First-principles data

## rhombohedral La₄Mn₇CoGe₄ in R3m
r2SCAN meta-GGA results
density of states within about 0.4 eV of the Fermi energy: 0.764 states/eV per atom
spin polarization P close to the Fermi level: 1.75 %
largest single-site spin moment (m_max): 2.275 μ_B

## PtPd5GeSi2 in P1
r²SCAN+rVV10 results
density of states within about 0.4 eV of the Fermi energy: 0.218 states/eV per atom

## TiMoAl6 in C2/m, neutral O interstitial, 24-atom cell
GGA-PBE results
density of states within about 0.4 eV of the Fermi energy: 0.363 states/eV per atom

## orthorhombic La₃ThZn₂ in Fmm2
r2SCAN meta-GGA results
density of states within about 0.4 eV of the Fermi energy: 1.081 states/eV per atom
max. Γ phonon freq. (computed cell): 191.6 1/cm
E_mix (ref. Th₂Zn and La₂Zn, both I4/mcm): 25.58 meV/atom

## tetragonal Pt₅CdAs in P4/mmm
WC results
remark: doubtful
density of states within about 0.4 eV of the Fermi energy: 0.436 states/eV per atom

## δ-Ni₂Si, neutral silicon-on-nickel antisite (site 1 of 2), 24-atom cell
vdW-DF-cx results
density of states within about 0.4 eV of the Fermi energy: 0.409 states/eV per atom

## beta-W-type Nb₃In
WC results
density of states within about 0.4 eV of the Fermi energy: 1.359 states/eV per atom

## orthorhombic IrRhO₄ in Cmmm
r2SCAN meta-GGA results
density of states within about 0.4 eV of the Fermi energy: 0.499 states/eV per atom

## hexagonal BaAlGe in P-6m2
GGA-PBE results
density of states within about 0.4 eV of the Fermi energy: 0.526 states/eV per atom

## orthorhombic TaNb₃N₄ in Imm2
GGA-PBEsol results
density of states within about 0.4 eV of the Fermi energy: 0.198 states/eV per atom

## hexagonal LaPd₂Ga₃ in P6/mmm
RPBE results
density of states within about 0.4 eV of the Fermi energy: 0.411 states/eV per atom

## hexagonal KMo₂AgC₂ in P-6m2, neutral carbon vacancy, 24-atom cell
GGA-PBE results
density of states within about 0.4 eV of the Fermi energy: 0.674 states/eV per atom

## Co3PdSi4 in R3
GGA-PBE results
density of states within about 0.4 eV of the Fermi energy: 0.366 states/eV per atom

## TaWTe4 in P-6m2, Sb substituting for W, 1 in 4
DFT-LDA results
remark: doubtful
density of states within about 0.4 eV of the Fermi energy: 0.633 states/eV per atom

## trigonal Ga₂PSb in P3m1
GGA-PBE results
density of states within about 0.4 eV of the Fermi energy: 0.080 states/eV per atom

## HfZr2TiN4 in P4/mmm, neutral Hf vacancy, 32-atom cell
GGA-PBE results
density of states within about 0.4 eV of the Fermi energy: 0.375 states/eV per atom

## orthorhombic W₂MoSi₆ in Fmmm, neutral silicon vacancy (next to 3 Mo, 5 Si and 2 W), 27-atom cell
r²SCAN+SOC results
density of states within about 0.4 eV of the Fermi energy: 0.330 states/eV per atom

## monoclinic Ge₂Si₇C in Cm, neutral germanium vacancy (next to 2 Ge and 2 Si), 30-atom cell
GFN1-xTB (tight binding) results
density of states within about 0.4 eV of the Fermi energy: 0.238 states/eV per atom

## orthorhombic SrCaVTaO₆ in Pmmm
DFT-LDA results
density of states within about 0.4 eV of the Fermi energy: 0.267 states/eV per atom
spin polarization P close to the Fermi level: 49.68 %
largest single-site spin moment (m_max): 1.453 μ_B

## hexagonal NbWSe₄ in P-6m2, selenium-site arsenic (next to 3 Nb), 1 in 16
GFN1-xTB (tight binding) results
density of states within about 0.4 eV of the Fermi energy: 0.625 states/eV per atom

## orthorhombic Ti₂CN in Pmmn, neutral nitrogen-on-carbon antisite, 32-atom cell
GGA-PBEsol results
density of states within about 0.4 eV of the Fermi energy: 0.305 states/eV per atom

## hexagonal IrRhPt₆ in P-6m2, neutral platinum vacancy (site 1 of 2), 24-atom cell
r2SCAN meta-GGA results
remark: doubtful: the cells may differ in a second way, such as a distortion that only some of them made, so their differences needn't come from the stated change
density of states within about 0.4 eV of the Fermi energy: 1.076 states/eV per atom

## MoAlB MAB phase in Cmcm, Cl substituting for B, 1 in 10
DFT-LDA results
density of states within about 0.4 eV of the Fermi energy: 0.272 states/eV per atom

## CuIn2Te4 in I-4
GGA-PBEsol results
remark: doubtful
density of states within about 0.4 eV of the Fermi energy: 0.439 states/eV per atom

## PbSi4Ge5 in Cm
DFT-LDA results
density of states within about 0.4 eV of the Fermi energy: 0.128 states/eV per atom

## Heusler VCo₂Sn
WC results
remark: doubtful
density of states within about 0.4 eV of the Fermi energy: 0.907 states/eV per atom
spin polarization P close to the Fermi level: 48.10 %

## hexagonal Be₃Ga in P-6m2, neutral gallium vacancy, 48-atom cell
GGA-PBE results
density of states within about 0.4 eV of the Fermi energy: 0.223 states/eV per atom

## monoclinic Pt₃Ni₅Si₈ in Pm, nickel-site palladium (site 2 of 5), 20% Pd
GGA-PBE results
density of states within about 0.4 eV of the Fermi energy: 0.299 states/eV per atom

## hexagonal TaN in P6₃/mmc
LAK results
density of states within about 0.4 eV of the Fermi energy: 0.115 states/eV per atom

## SnGe in F-43m
GGA-PBE results
density of states within about 0.4 eV of the Fermi energy: 0.074 states/eV per atom

## tetragonal AlNbCo₆ in P4/mmm, neutral aluminum vacancy, 32-atom cell
DFT-LDA results
remark: doubtful
density of states within about 0.4 eV of the Fermi energy: 1.476 states/eV per atom
spin polarization P close to the Fermi level: -16.99 %
total magnetic moment per cell: 8.363 μ_B
largest single-site spin moment (m_max): 0.837 μ_B

## Hg2Sb2Te5 in P-3m1
DFT-LDA results
density of states within about 0.4 eV of the Fermi energy: 0.326 states/eV per atom